Computed values

TlLaSe2 (I41/amd) | HSEsol | energy of formation: -1.53 eV per atom
Fe5B2 (C2/c) | PBE | energy of formation: -0.23 eV per atom
RbPF6 (R-3) | r2SCAN+rVV10 | energy of formation: -3.07 eV per atom
K2Na8O5 (C2/m) | r2SCAN | energy of formation: -1.28 eV per atom
orthorhombic TlCuZrSe3 (Cmcm) | PBE | energy of formation: -0.88 eV per atom
monoclinic RbAgHfTe3 (P2_1/m) | PBE | energy of formation: -0.77 eV per atom
zircon-type ThGeO4 | r2SCAN | energy of formation: -3.01 eV per atom
YbIr4B (P6/mmm) | r2SCAN | energy of formation: -0.43 eV per atom
rhombohedral CaGa3N3 (R3m) | r2SCAN | energy of formation: -0.71 eV per atom
orthorhombic CrOsP (Pnma) | r2SCAN | energy of formation: -0.44 eV per atom
tetragonal Mo3GeSi5 (I4mm) | r2SCAN | energy of formation: -0.40 eV per atom
monoclinic KLuW2O8 | r2SCAN | energy of formation: -2.76 eV per atom